First-principles data

1. hexagonal ordered Hg0.5Zn0.5S [P63mc, hexagonal], uniaxially strained by +0.8% along [11-20]: DFT-r2SCAN strain energy 0.262 meV atom⁻¹, uniaxial stress (tension positive) 0.464 GPa
2. HfSi2O6 [C222]: HSEsol calculated energy band gap 6.6 eV
3. Ge2Sb2S5, two-dimensional crystal, lattice parameters set to Ge2Al2S5 values: DFT-PBEsol work function 4.7 eV
4. orthorhombic Mg10AlAs [Amm2, orthorhombic], uniaxially strained by +2.4% along [010]: RPBE calculated energy band gap 0.0 eV
5. CuRuRhNiAl4 [Pmm2]: DFT-r2SCAN V/N 13 A^3/atom
6. tetragonal ordered MgSn0.5Si0.5N2 [I-4, tetragonal], +2% biaxial (001) strain at constant perpendicular cell length: DFT-PBEsol average electron effective mass 0.24 m_e
7. trigonal HfZrNbSe6 [P3m1, trigonal], lattice parameters set to HfZrNbS6 values: PBE+D3(BJ) DOS near EF (about ±0.2 eV) 0.375 states/eV per atom
8. awaruite (Ni3Fe), 5 GPa: EAM (force field) (remark: without LO-TO splitting) top zone-centre optical mode 468 cm-1
9. Pb2HfTiO6 [R3m]: DFT-PBEsol average electron effective mass 1.14 m_e
10. WNbS4 [P-6m2]: r2SCAN+D3(BJ) DOS near EF (about ±0.2 eV) 0.444 states/eV per atom
11. trigonal CSi11 [P3m1, trigonal]: DFT-PBEsol theoretical density 2.417 g/cm^3, average nearest-neighbor distance ⟨dNN⟩ 2.234 Å, a-axis length 3.707 Å, c 18.53 Å, average of the 4 shortest interatomic distances from the C site 2.135 Å
12. cubic Sn2HfRuO6 [Fm-3m, cubic]: DFT-PBEsol (remark: doubtful) DOS near EF (about ±0.2 eV) 0.322 states/eV per atom, largest local magnetic moment (spin contribution) 1.335 μ_B